In the lab, unstrained CuAlTe2 (chalcopyrite, I-42d) shows a band gap of 2.06 eV (300 K). We ran B3PW91 on CuAlTe2 in P3m1 (+0.5% biaxial strain in the (0001) plane) and found that its theoretical energy gap is 0.00 eV.
Experiment gives Se2Sn (phase not stated) a band gap of 1.0 eV (single crystal, indirect, forbidden transitions, optical absorption). We ran HSE06@PBE on Se2Sn in I-42d, no. 122 and found that its theoretical energy gap is 2.08 eV.
We ran PBE0@PBE on CdSnTe4Tl2 in I-42m, no. 121 (ε_[110] = -1.5%, uniaxial) and found that its theoretical energy gap is 1.47 eV.
Experiment gives unstrained AlAs (F-43m) a band gap of 2.15 eV (300 K). We ran PBE0 on wurtzite AlAs in P63mc (-1% biaxial strain in the (10-10) plane) and found that its theoretical energy gap is 2.96 eV.
We ran PBE+D3(BJ) on AlB3N3P in Pmm2, no. 25 and found that its theoretical energy gap is 1.30 eV.
We ran WC on Ti2Zr2MoC5 in R3m (+3% biaxial strain in the (0001) plane) and found that its theoretical energy gap is 0.00 eV.
Experiment gives Ga0.75Al0.25As (alloy, F-43m) a band gap of 1.81 eV (film, 300 K, direct, reflectivity). We ran HSE06@PBE on AlAs4Ga3 in Cm, no. 8 and found that its theoretical energy gap is 1.51 eV.
When Hg2SeTe in P3m1, no. 156 (ε_[11-20] = -2.4%, uniaxial) is calculated with DFT-PBEsol, the theoretical energy gap is 0.00 eV.
When HfSiSe in P4/nmm (on the lattice of HfSiTe) is calculated with DFT-HSE06, the theoretical energy gap is 0.00 eV.
When Ga3InSSe3 in P3m1, no. 156 (+2% (0001) biaxial strain, out-of-plane dimension fixed) is calculated with DFT-PBEsol, the theoretical energy gap is 0.34 eV.
When Cl2MnS4Sc2 in I4/mmm, no. 139 (applied [110]–[001] shear of +1.5%) is calculated with r2SCAN+rVV10, the theoretical energy gap is 0.00 eV.
When a free-standing 2D crystal of Cl6LuY (+1.5% equibiaxial in-plane strain) is calculated with DFT (LDA), the theoretical energy gap is 5.06 eV.
When ellisite (Tl3AsS3) in R3m (at 6 GPa) is calculated with GW (G₀W₀@PBEsol), the theoretical energy gap is 0.74 eV.
When NbO5Ta in Pmm2, no. 25 (+2% (100) biaxial strain, out-of-plane dimension fixed) is calculated with HSE06@PBE, the theoretical energy gap is 4.06 eV.
We ran DFT-PBE on HfNbO6Pb2 in P4/mmm, no. 123 (+2.25% biaxial strain parallel to (100)) and found that its theoretical energy gap is 0.00 eV.
We ran DFT-HSE06 on ScGaN2 in P3m1 (+3% biaxial strain in the (11-20) plane) and found that its theoretical energy gap is 2.89 eV.